Computed values

MgO, hydrogen at an interstitial site adjacent to hydrogen at an interstitial site (H_i–H_i), charge 0, atom: Mg with 2 H at 1.84 to 1.98 Å and 5 O at 2.00 to 2.19 Å, 1.8 Å from the defect by PBEsol ΔSCF on r2SCAN geometries (remark: such values missed their lab check, which had only other elements; the frozen core may make Mg's shifts 10 to 20% too large) → binding-energy shift of the Mg 2p photoemission peak from its position in the defect-free material 0.32 eV
ZnO, aluminum atom occupying a zinc lattice site adjacent to a magnesium atom occupying a zinc lattice site (Al_Zn–Mg_Zn), charge +1, atom: Mg with 4 O at 1.95 to 2.01 Å, part of the defect by PBEsol ΔSCF on r2SCAN geometries (remark: such values missed their lab check, which had only other elements; the frozen core may make Mg's shifts 10 to 20% too large) → ΔE_B(Mg 2p) relative to Mg_Zn (q = 0) 0.58 eV